1. Cs₂NiW₃O₁₂ (R32, no. 155): r2SCAN+U density 6.84 g/cm3, formation energy ΔEcp relative to the most competing phases 64 meV/atom
2. LaTaO₄ (lanthanum tantalate) (C2/c, no. 15): DFT-r2SCAN shear modulus 60 GPa, modulus of elasticity 156 GPa
3. Nb2SiSe4Cl3 (R3), scheme: MBD-FI, parts: layers: HSE06+TS HSE06 exfoliation energy E_exf with TS dispersion correction 10.8 meV/Å^2
4. Sc₅O₇(311̄) slab (C2/m, no. 12): DFT-r2SCAN WF 1.4 eV
5. Ca₂ZnAl₂GeSi₂ (P3m1, no. 156): DFT-r2SCAN magnetization M 0.0 Bohr magnetons per atom
6. AlTaN₂ (P6₃mc, no. 186): DD-RSH-CAM with spin-orbit coupling calculated energy band gap 1.1 eV
7. full-Heusler Co₂FeSi(110) slab: DFT-r2SCAN (remark: on (110), next to Co and Fe) r2SCAN energy of H₂O fragments coadsorbed on neighboring sites -1.31 eV
8. MgSb₂Te₄ (Fd3̄m, no. 227): r2SCAN+rVV10 density 5.34 g/cm3, formation energy ΔEcp relative to the most competing phases 87 meV/atom, cohesive energy 2.79 eV per atom
9. ZrZn3 (Pm-3m), (100) surface: DFT-r2SCAN E_surf 1.5 J/m²
10. HgIn₂GaSnP₅ (P2₁, no. 4): DD-r2SCANH with spin-orbit coupling calculated energy band gap 1.3 eV
11. Co₁₈Ni₁₄IrCu₁₁(0001) slab (R3̄m, no. 166): DFT-r2SCAN (remark: on the IrCu3 side of (0001), C next to Ir, H to Cu and Ir) r2SCAN energy of CH₄ fragments coadsorbed on neighboring sites -0.12 eV
12. ZrSeS(011̄4) slab (P3̄m1, no. 164): DFT-r2SCAN E_surf 0.4 J/m²
13. Zr3Os3SiP2 (P-62m): DFT-r2SCAN calculated energy band gap 0.0 eV
14. YSbSi2As8Te6 (P3): DD-r2SCANH with spin-orbit coupling calculated energy band gap 1.6 eV
15. Na₂Lu₄Si₈PN₁₇ (P1, no. 1): DFT-r2SCAN bulk modulus 182 GPa
16. Sc₁₀Zr₂Co₄N (P1̄, no. 2), spin-restricted: DFT-r2SCAN mean atomic volume 19 Å^3/atom
17. HgMo₂Te₄ (P3̄m1, no. 164): r2SCAN+rVV10 bulk modulus 36 GPa
18. LiMg₂AlTe₄ (I4̄2m, no. 121): DFT-r2SCAN shear modulus 14 GPa, modulus of elasticity 37 GPa
19. Ba₂ZnTeF₄ (Pm, no. 6): DFT-r2SCAN magnetization M 0.0 Bohr magnetons per atom
20. Al2CS (I-42d): DFT-r2SCAN density 2.67 g/cm3, cohesive energy 5.16 eV per atom
21. AlTa₂O₆ (P4₂/mnm, no. 136): DFT-r2SCAN maximum local moment m_max 0.18 μ_B, spontaneous magnetization 0.00 T, energy of the lowest non-ferromagnetic order relative to the ferromagnetic state -11 meV per magnetic atom
22. Sr₂ZnScAsO₃ (P4/nmm, no. 129): DFT-r2SCAN density 5.07 g/cm3, cohesive energy 5.17 eV per atom
23. SrSmGaO₄ (Pna2₁, no. 33): rev-vdW-DF2 mean atomic volume 13 Å^3/atom
24. Zr₅C₃N₂(101̄10) slab (R3̄m, no. 166): DFT-r2SCAN (remark: on (1 0 −1 10), N next to Zr, H to C and Zr) NH₃ dissociation barrier relative to the adsorbed molecule at the r2SCAN level 0.78 eV, NH₃ dissociation TS energy (r2SCAN) -0.05 eV
25. DyGeSe₃ (R3̄, no. 148): HSE06+D3 (remark: 4f levels left out) calculated direct gap Eg^dir 1.91 eV, bandgap calculated with spin–orbit coupling (SOC) 1.78 eV
26. KLiCuPO₄ (P2₁2₁2, no. 18): DFT-HSE06 calculated direct gap Eg^dir 4.29 eV, density 3.38 g/cm3, formation energy ΔEcp relative to the most competing phases 88 meV/atom
27. chalcopyrite ZnSnAs2 (I-42d): the study of doping limits (r2SCAN, against HSE06's band edges) p-type dopability limit above the valence band edge -0.25 eV, n-type doping limit below the CBM -0.40 eV
28. Li₁₇MnN₆ (Immm, no. 71): DFT-r2SCAN shear modulus 39 GPa, modulus of elasticity 96 GPa
29. phenacite-type lithium molybdate: r2SCAN+U shear modulus 18 GPa, modulus of elasticity 49 GPa
30. Ga₅V₅O₂₀·H₂O (P1, no. 1): DFT-r2SCAN mean atomic volume 17 Å^3/atom
31. KAc3Te4 (P63/mmc), (0001) surface: r2SCAN+rVV10 E_surf 0.4 J/m²
32. Sc24Mg8B32F3 (P3m1): DFT-r2SCAN (remark: the magnetic order is undecided) maximum local moment m_max 0.11 μ_B, magnitude of the spin polarization at the Fermi level 4 %